Simulation summary

With r²SCAN+U, we obtain for rhombohedral La$_3$MoO$_6$ in R$\bar{3}$ (at 300 K) a phonon thermal conductivity along the a axis of 7.7 W/m-K, a κ$_L$ along b of 7.7 W/m-K and a c-axis phonon thermal conductivity k$_{ph}$ of 5.3 W/m-K.

Calculations on hexagonal BaGa$_{12}$O$_{19}$ in P6$_3$mc (at 300 K) with r2SCAN meta-GGA yield a lattice component of thermal conductivity (κ$_l$) of 3.6 W/m-K, an isotopically pure lattice thermal conductivity of 3.6 W/m-K, a lattice thermal conductivity at a grain size of 100 nm of 2.8 W/m-K, a lattice contribution to the thermal diffusivity of 1.2 mm²/s, a volumetric heat capacity at constant volume of 2.96 MJ/(m³ K) and a heat-capacity-weighted mean anharmonic linewidth relative to frequency (%) of 2.2.

Calculations on tetragonal Ge$_2$MnO$_6$ in P4$_2$/mnm (at 600 K) with r²SCAN+U yield a phonon thermal conductivity along the a axis of 14 W/m-K, a κ$_L$ along b of 14 W/m-K and a c-axis phonon thermal conductivity k$_{ph}$ of 20 W/m-K.

Calculations on tetragonal Gd$_2$O$_2$Te in I4/mmm (at 600 K) with r2SCAN meta-GGA yield a phonon thermal conductivity along the a axis of 3.3 W/m-K, a κ$_L$ along b of 3.3 W/m-K and a c-axis phonon thermal conductivity k$_{ph}$ of 0.93 W/m-K.

With r2SCAN meta-GGA, we obtain for orthorhombic O$_6$Pd$_2$PtZn in Cmmm (at 600 K) a phonon thermal conductivity along the a axis of 7.2 W/m-K, a κ$_L$ along b of 6.5 W/m-K and a c-axis phonon thermal conductivity k$_{ph}$ of 8.9 W/m-K.

Calculations on tetragonal BiO$_8$P$_2$Y in I$\bar{4}$m2 (at 600 K) with r2SCAN meta-GGA yield a lattice component of thermal conductivity (κ$_l$) of 3.7 W/m-K, an isotopically pure lattice thermal conductivity of 3.7 W/m-K, a lattice thermal conductivity at a grain size of 100 nm of 3.0 W/m-K, a lattice contribution to the thermal diffusivity of 1.3 mm²/s, a volumetric heat capacity at constant volume of 2.89 MJ/(m³ K) and a heat-capacity-weighted mean anharmonic linewidth relative to frequency (%) of 3.0.

With r²SCAN+rVV10, we obtain for hexagonal Mo$_3$Se$_6$Te$_2$W in P$\bar{6}$m2 (at 600 K) a phonon thermal conductivity along the a axis of 20 W/m-K, a κ$_L$ along b of 20 W/m-K and a c-axis phonon thermal conductivity k$_{ph}$ of 0.49 W/m-K.

Calculations on tetragonal FeSe$_2$V in P$\bar{4}$m2 (at 300 K) with r²SCAN+rVV10 (remark: metallic, and in good metals electrons carry most of the heat; the lattice part leaves out scattering by electrons, so may be too high) yield a lattice component of thermal conductivity (κ$_l$) of 9.7 W/m-K, an isotopically pure lattice thermal conductivity of 9.9 W/m-K, a lattice thermal conductivity at a grain size of 100 nm of 5.9 W/m-K, a lattice contribution to the thermal diffusivity of 5.2 mm²/s, a volumetric heat capacity at constant volume of 1.86 MJ/(m³ K) and a heat-capacity-weighted mean anharmonic linewidth relative to frequency (%) of 1.2.